DFT results

compound	space group	case	functional	remark	substitution energy [eV]
Cu2InGaO4	P-3m1	lead dopant on a gallium site, 1 in 4	LDA	doubtful: it includes the strain energy of another functional's geometry	2.80
Pt2Ge	P31m	aluminum dopant on a germanium site (site 2 of 2), 1 in 9	WC	doubtful: it includes the strain energy of another functional's geometry	-1.23
Ga6As5Sb	R3	germanium dopant on a gallium site (site 3 of 4), 1 in 12	PET-OMat-S+D3(BJ) (machine-learned potential)	-	1.06
Ge2STe	Cm	copper dopant on a germanium site (site 4 of 4), 1 in 16	PBE	doubtful: it includes the strain energy of another functional's geometry	0.57
ScAlN2	Cm	silicon dopant on an aluminum site (site 1 of 2), 1 in 9	PBE	-	1.02
BaSrTiSnO6	F-43m	sodium dopant on a barium site, 1 in 4	r2SCAN	doubtful: it includes the strain energy of another functional's geometry	5.06
face-centered cubic nickel	-	substitutional gold, 1 in 27	LDA	-	0.69
In5P2As3	Cm	carbon dopant on a phosphorus site (site 2 of 2), 1 in 6	PET-OMAD-S (machine-learned potential)	-	3.15
TiMoTe4	P-6m2	bismuth dopant on a tellurium site (next to 3 Mo), 1 in 16	rev-vdW-DF2	-	1.24
3C-gallium phosphide	-	antimony dopant on a phosphorus site, 1 in 27	vdW-DF-C09	doubtful: it includes the strain energy of another functional's geometry	1.04
cadmium metasilicate	R32	lithium dopant on a cadmium site, 1 in 8	PBE	-	-1.61
sodium tetrafluoroaurate	I4/mcm	magnesium dopant on a gold site, 1 in 4	MACE-MPA-0 (machine-learned potential)	-	-5.37
CrFeB4	P-6m2	cobalt dopant on an iron site, 1 in 4	WC	doubtful: it includes the strain energy of another functional's geometry	0.32
CdZnSSe	P3m1	antimony dopant on a selenium site (next to 1 Cd and 3 Zn), 1 in 8	LDA	-	2.15
W3GeSi5	Fmm2	molybdenum dopant on a tungsten site (next to 1 Ge and 9 Si), 1 in 9	r2SCAN+SOC	doubtful: it includes the strain energy of another functional's geometry	-0.58
In5AlSb6	P1	zinc dopant on an indium site (site 1 of 5), 1 in 10	MACE-MPA-0 (machine-learned potential)	-	0.04
Pd2Si	P31m	Al substituting for Si (site 2 of 2), 1 in 9	RPBE	doubtful: it includes the strain energy of another functional's geometry	-0.08
AlPO4	I-4	Ga substituting for Al, 1 in 5	r2SCAN+rVV10	-	3.29
Na9Sb2P	C2/m	sulfur dopant on an antimony site, 1 in 4	SevenNet-l3i5 (machine-learned potential)	-	-1.12
rocksalt sodium bromide	-	selenium dopant on a bromine site, 1 in 16	PBE	-	2.97
cubic gallium nitride	-	silicon dopant on a nitrogen site, 1 in 16	MACE-MPA-0+D3(BJ) (machine-learned potential)	-	4.67
CdZnTe2	R3m	iodine dopant on a tellurium site (next to 3 Cd and 1 Zn), 1 in 14	PET-MAD-S 1.6 (machine-learned potential)	-	0.16
Cd2MnS3	P3m1	Se substituting for S (next to 3 Cd and 1 Mn), 1 in 12	PBEsol	not the ground state; doubtful: it includes the strain energy of another functional's geometry	0.31
BeGeAs2	R3m	gallium dopant on a germanium site, 1 in 7	r2SCAN+D3(BJ)	doubtful: it includes the strain energy of another functional's geometry	-0.40
Hf3ZrN4	P4/mmm	boron dopant on a nitrogen site (next to 2 Hf and 4 Zr), 1 in 16	TPSS	doubtful: it includes the strain energy of another functional's geometry	2.17
CsRbSnI6	F-43m	hafnium dopant on a tin site, 1 in 4	LDA	doubtful: it includes the strain energy of another functional's geometry	-3.00
K2As2SnS6	P-3	silicon dopant on an arsenic site, 1 in 6	PBEsol	-	0.35
TaMoS2Se2	P3m1	phosphorus dopant on a selenium site (next to 3 Mo), 1 in 8	r2SCAN	doubtful: it includes the strain energy of another functional's geometry	1.42
LiCaSn	P-6m2	Zn substituting for Li (3-fold site), 1 in 12	PBEsol	-	-0.01
Cr3Co3Ir2	P-6m2	Mo substituting for Co, 1 in 9	PET-OMat-S (machine-learned potential)	-	-0.04
SnGe2O6	C2/c	bismuth dopant on a tin site, 1 in 4	PBEsol	-	2.43
NiMg	Pm-3m	gold dopant on a nickel site, 1 in 16	SevenNet-0 (machine-learned potential)	-	-1.03